First-principles data

PBEsol predicts that the Ca2FeN2(001) surface [C2/m] (22.5 Å film) (remark: not the ground state) has a mean nearest-neighbour (NN) spacing of 2.013 Å, a film thickness measured between the outermost atomic centers of 21.17 Å and a shortest interatomic distance of 1.737 Å.
r²SCAN gives the Hf2PtSi2(100) surface [P4/mbm] (12.6 Å film) a mean nearest-neighbour (NN) spacing of 2.531 Å, a film thickness measured between the outermost atomic centers of 11.56 Å and a shortest interatomic distance of 2.345 Å.
PBEsol predicts that the Br2TaTe2(010) surface [C2/m] (12.5 Å film) has a mean nearest-neighbour (NN) spacing of 2.655 Å, a film thickness measured between the outermost atomic centers of 12.39 Å and a shortest interatomic distance of 2.452 Å.
r²SCAN gives the NaO2Tl(001) surface [I4_1/amd] (9.4 Å film) a mean nearest-neighbour (NN) spacing of 2.263 Å, a film thickness measured between the outermost atomic centers of 7.187 Å and a shortest interatomic distance of 2.153 Å.
r²SCAN gives the SbScTe3(010) surface [Pnma] (4.2 Å film) a mean nearest-neighbour (NN) spacing of 2.770 Å, a film thickness measured between the outermost atomic centers of 4.457 Å and a shortest interatomic distance of 2.727 Å.
HSE06 gives the PbS5Sr4(100) surface [I4/mmm] (6.3 Å film) a mean nearest-neighbour (NN) spacing of 2.948 Å, a film thickness measured between the outermost atomic centers of 4.253 Å and a shortest interatomic distance of 2.910 Å.
HSE06 gives the cadmium diarsenide(001) surface [P4_12_12] (15.4 Å film) a mean nearest-neighbour (NN) spacing of 2.483 Å, a film thickness measured between the outermost atomic centers of 13.43 Å and a shortest interatomic distance of 2.400 Å.
HSE06 gives the Cd2MgS3(10-10) surface [P-3m1] (13.1 Å film) a mean nearest-neighbour (NN) spacing of 2.515 Å, a film thickness measured between the outermost atomic centers of 12.52 Å and a shortest interatomic distance of 2.398 Å.
r²SCAN predicts that the Au2Se4SiSr(100) surface [I222] (16.4 Å film) has a mean nearest-neighbour (NN) spacing of 2.436 Å, a film thickness measured between the outermost atomic centers of 16.83 Å and a shortest interatomic distance of 2.248 Å.
PBEsol gives the CHf3N4Zr2(110) surface [I4mm] (4.5 Å film) a mean nearest-neighbour (NN) spacing of 2.194 Å, a film thickness measured between the outermost atomic centers of 2.373 Å and a shortest interatomic distance of 2.157 Å.
PBEsol gives the (11-20) surface of GdB2 [P6/mmm] (8.2 Å film) a mean nearest-neighbour (NN) spacing of 2.035 Å, a film thickness measured between the outermost atomic centers of 6.830 Å and a shortest interatomic distance of 1.617 Å.
r²SCAN predicts that the Au2BiSr2(110) surface [Cmmm] (13.5 Å film) has a mean nearest-neighbour (NN) spacing of 3.001 Å, a film thickness measured between the outermost atomic centers of 11.76 Å and a shortest interatomic distance of 2.758 Å.
HSE06 predicts that the (100) surface of BeHg3Te4 [I-42m] (9.4 Å film) has a mean nearest-neighbour (NN) spacing of 2.549 Å, a film thickness measured between the outermost atomic centers of 9.981 Å and a shortest interatomic distance of 2.388 Å.
r²SCAN gives the Ca2MgPd2(100) surface [Immm] (8.6 Å film) a mean nearest-neighbour (NN) spacing of 2.728 Å, a film thickness measured between the outermost atomic centers of 6.602 Å and a shortest interatomic distance of 2.582 Å.
HSE06 predicts that the K2Mg2O7Si2(10-10) surface [P-31m] (4.4 Å film) has a mean nearest-neighbour (NN) spacing of 1.834 Å, a film thickness measured between the outermost atomic centers of 3.434 Å and a shortest interatomic distance of 1.636 Å.
r²SCAN gives the Co6W7(10-11) surface [R-3m] (12.2 Å film) a mean nearest-neighbour (NN) spacing of 2.447 Å, a film thickness measured between the outermost atomic centers of 11.52 Å and a shortest interatomic distance of 2.247 Å.